DFT results

We ran optB88-vdW//r2SCAN+rVV10 on RuO4 adsorbed on a full inhibitor layer of butyl(dimethylamino)dimethylsilane (bound by SiMe2(nBu)(NMe2) + H* → SiC6H15* + C2H7N; 2.1 per nm²), less one molecule per cell, on amorphous SiO₂ surface with an OH density of 4.1 nm⁻² (1.45 nm² surface unit cell) (remark: not checked against measurements; one patch of a glass that a learned potential made; the slab has a lower form) and found that its molecular adsorption energy (negative if bound) is -0.58 eV.